Calculated properties

Crystal  Case  Functional  Remark  Result
Ge(111)/La₂Sn₅ interface  -  r²SCAN with HSE06 band edges  this method failed its lab check  electron barrier 0.54 eV; hole barrier 0.11 eV
amorphous Nb₀.₅Si₀.₅O₁.₉₃N₀.₂₁/GaN gate stack  -  dielectric-dependent PBE0  a learned potential made the glass  calculated insulator gap 5.528 eV
Sr₂TiO₄(001) (I4/mmm) on an In₂S₃(001) (I4₁/amd) substrate  -  r²SCAN+rVV10  -  work of separation 1.05 J/m²; shortest distance across 2.21 Å; interface dipole -3.38 eV
ZnGeP₂(101) (I4̄2d)/BeTe(110) (F4̄3m) interface  -  r²SCAN+rVV10 with HSE06 band edges  -  valence offset (film less substrate) -0.02 eV; conduction offset (film less substrate) -0.53 eV
Ta₅N₆(101̄0) (P6₃/mcm) on a Cu₂ZnGeS₄(001) (I4̄2m) substrate  -  r²SCAN+rVV10  this method failed a lab check: work of separation  work of separation 2.81 J/m²
H as an interstitial at the interface of NiSi0.5Ge0.5(10-1) on Si0.5Ge0.5(111)  1.88×10¹⁴ per cm²  r2SCAN  the Fermi level reaches a band edge; an idealized interface; this method failed its lab check  electron barrier 0.56 eV; hole barrier 0.04 eV
RbDyO₂(101̄1) (R3̄m) on a Si₃Ge(210) (P4̄m2) [diamond structure (310)] substrate  -  r²SCAN+rVV10  -  work of separation 1.32 J/m²; shortest distance across 1.68 Å; interface dipole -4.30 eV
InAlP₂(110)/TaN interface  -  r²SCAN with HSE06 band edges  this method failed a lab check: a barrier's change between two contacts on one III–V crystal; this method failed a lab check: a barrier's change between two nitrides or other such compounds on Si or Ge  electron barrier 0.77 eV; hole barrier 1.46 eV